Calculated properties

| crystal | symmetry | case | method | remark | result |
|---|---|---|---|---|---|
| wurtzite GaN with Cr on 8.33% of the cation sites | - | stress-free, one quasi-random Ga44Cr4N48 cell | HSE06 | not checked against measurements | squared thickness-mode coupling factor k_t² 1.9 % |
| ruthenium monoaluminide (RuAl) | Pm-3m, #221 | Re diffusion by exchange with a vacancy, on Al's site, paired with a vacancy of Al | RPBE on r2SCAN geometries | not checked against measurements; activation energies built on it missed their lab check | migration barrier in all three dimensions 4.33 eV; E_saddle,max (solute hops) − E_min (solute–vacancy pair) 4.33 eV |
| Hf(NMe2)4 adsorbed on GaN(10-10), with one OH on each top Ga and one H on each top N | - | coverage 1.01 per nm², intact | rev-vdW-DF2//r2SCAN+rVV10 | not checked against measurements; at best metastable, as a reacted form is lower in r2SCAN+rVV10 | adsorption energy (negative if bound) -1.18 eV |
| breaking by water, helped by H3PO4, of the Si-Si bond of an edge SiF2-Si on a ten-atom silicon cage capped with H (a (100)-face cluster model of silicon), in aqueous solution | - | 3 further explicit waters, etchant at 1 mol/L, associative path | ωB97M-V/SMD//B3LYP-D4 | this method missed its lab check | overall free-energy barrier ΔG‡ (25 °C, largest climb from the reactants or any earlier minimum) 78.7 kJ mol⁻¹; lg(k/s⁻¹) per bond from Eyring theory at 25 °C and c(etchant) = 1 mol/L -1.0; per-bond log_10(k_TST/L mol⁻¹ s⁻¹) at 25 °C in the dilute limit -1.0 |
| dipalladium silicide (Pd2Si) | P-62m, #189 | Re diffusion by exchange with a vacancy, on Pd's site, paired with a vacancy of Pd | r²SCAN | this method missed its lab check | Q at fixed vacancy concentration 1.20 eV |
| ordered Hf0.5Zr0.5O2 | Pc, #7 | vacancy-Ta pair (V_{Hf}–Ta_{Hf}), an ordered alloy, in its lowest form at each charge | HSE06 | not checked against measurements | relaxation volume (charge state -1, electron reservoir at the VBM) 0.0 Å3; relaxation volume at charge -1, Fermi level at the bottom of the conduction band -1.8 Å3; linear strain dependence of the formation energy under in-plane biaxial tension on (001), defect charge -1, Fermi level pinned at the valence band edge 91 meV/%; formation energy strain slope, uniaxial tension ∥ [100], q = -1, EF − E_VBM = 0 81 meV/% |
| clean (0001) surface of hexagonal La2O3 | - | F atom (bonded to 2 La of the surface) of reacted SF6 (split into F4S (on La) and 2 × F (on La)), coverage 0.83 per nm² | r2SCAN ΔSCF on r2SCAN+rVV10 geometries | not checked against measurements; other products may be lower; a little less sure, as it converged slowly | F 1s binding energy minus that of F bonded to S in gaseous SF6 -6.24 eV; screening contribution to the F 1s binding energy shift with respect to F bound to S in gaseous SF6 -2.65 eV |
| Y2Si2O7 (amorphous) | - | reaction Si-O + HF → Si-F + H-O of one molecule with one Si-O bond, mean over 2 typical bonds | rev-vdW-DF2 on r2SCAN+rVV10 geometries | the same calculation in r2SCAN+rVV10 missed its lab check on reaction energies; a learned potential made the glass; the search is unsure in glasses with a metal; many such bonds gave no path | reaction energy ΔE referenced to the isolated molecule and the bare glass, negative if favorable 0.55 eV |
| 5-atom Zn cluster on TiN(111) capped by 1 ML F occupying the N sites of the following layer | - | unreacted with the surface | r2SCAN+rVV10 | this method missed its lab check; a larger cell may hold a lower, longer shape; an idealized termination | heaped or upright form energy, taken relative to the flat-lying form -0.48 eV |
| a shorted capacitor of polar (Pca21) ZrO2 (001) between W(110) electrodes | - | 8 cation planes thick, bcc W strained to fit the film, abrupt single-domain model, polarization counted from cubic fluorite, with 1/2 O added for each outermost cation at its top interface, polarized toward the top interface | RPBE on r2SCAN+rVV10 geometries | not checked against measurements | out-of-plane electric field in the film (negative when opposite to the polarization) -1.4 MV/cm |
| amorphous In-Ga-Zn-O (In:Ga:Zn = 3:2:1) | - | O atom (bonded to 2 In and 1 Ga; 2.84 Å from the defect) at an O vacancy holding one H (charge -1; as H on metal; the missing O was bonded to 2 In and 2 Ga; nearest metals Ga at 1.6 Å, Ga at 1.7 Å, In at 2.5 Å, In at 2.9 Å and In at 3.5 Å) | HSE06 on r2SCAN geometries | such values missed their lab check; a learned potential made the glass; metals trap two of the electrons, and in HSE06 such forms are almost never as stable as charge +1; includes a lasting rearrangement of the glass | ¹⁷O quadrupolar coupling constant C_Q 3.72 MHz |
| Al(CH3CH(CH2)CH3)2* on Al-terminated NiAl(100) | - | - | rev-vdW-DF2 | some starts fell apart, so it may be short-lived | shortest bond from adsorbate Al to surface Al 2.71 Å; shortest C–Al bond length between adsorbate and surface 2.13 Å; length of the longest Al-C bond within the adsorbed species 2.43 Å; r_max(C–C), adsorbate-internal bonds 1.54 Å |
| interstitially incorporated Co in amorphous Y2Si2O7 | - | charge 0, mean over cells' lowest sites | r²SCAN | not checked against measurements; a learned potential made the glass; the glass settled further in some cells | formation energy in the Co-rich limit (bulk Co reference) 2.68 eV; E_sol (ref. free Co atom) -1.95 eV |
| low-cristobalite SiO2(101) (single-silanol coverage: 4.9 nm⁻²) | - | band of the Mo-O stretch of O bonded to Mo and Si (mixed with the Si-O stretch of O bonded to Mo and Si; one mode per cell) at the reacting site before the step O-MoCl4* + H2S → O-MoCl3(SH)* + HCl (earlier: MoCl5 binds at O-H and loses Cl as HCl), 1.6 nm² cell | r2SCAN+rVV10 | such values missed their lab check in r2SCAN+rVV10 | harmonic wavenumber 956 1/cm; harmonic frequency of the deuterated isotopologue (D replacing H) 956 1/cm |
| MgZn3Se4 | P-43m | Cd on Zn's site, an ordered alloy | r²SCAN | - | Bader charge of the Cd atom in charge state 0 0.80 e |
| the reactant complex of the gas-phase protolysis SnCl4 + (CH3)2NNH2 → Sn(CH3N(CH3)NH)Cl3 + HCl | - | singlet | ωB97X-D3(BJ) | - | H-Cl internuclear distance for the bond formed in going from reactants to products 2.57 Å; MBO(H–Cl) for the bond formed during the reaction 0.04 |